Computed values

reaction MoH2Cp2* + H* → MoH2(Cp)* + CpH* on Mo(110) by r2SCAN+rVV10//rev-vdW-DF2 (remark: the same calculation in rev-vdW-DF2 missed its lab check; an adsorbate's ring lies on the surface, and has nearly left its metal; the saddle is only one stage's, and another may be higher; the barrier may be far too high, as the path may not begin at the reactant's lowest pose; DFT didn't follow the whole path) => ΔE‡ from the separately adsorbed reactants 1.16 eV
reaction Ru(EtCp)(dmpd)* + O* → Ru(EtCp)* + CH3C(CH2)CHC(CH3)CH2O* on Ru(0001) precovered with 7.5 O per nm², 1.59 nm² cell, dmpd: 2,4-dimethylpentadienyl by r2SCAN+rVV10//rev-vdW-DF2 (remark: the same calculation in rev-vdW-DF2 missed its lab check on clean surfaces' barriers; the barrier may be too low, as DFT didn't follow the whole path; the path may rise further; only an estimate, as no saddle converged) => ΔE‡ from the separately adsorbed reactants 3.25 eV
reaction Hf(CH3)2Cp2* + H* → Hf(CH3)Cp2* + CH4* on Hf/N-terminated HfN(100) by RPBE//rev-vdW-DF2 (remark: an adsorbed state has a lower form, perhaps behind a barrier; further bonds break past the saddle) => ΔE‡ from the separately adsorbed reactants 2.12 eV
reaction Ni(iPr-dad)2* + O* → Ni(CH3CH(CH3)NCHCHNC(CH3)CH3)(iPr-dad)* + OH* on Ni(111), iPr-dad: 1,4-diisopropyl-1,4-diazabutadiene by optB88-vdW//rev-vdW-DF2 (remark: the same calculation in rev-vdW-DF2 missed its lab check) => ΔE‡ from the separately adsorbed reactants 1.06 eV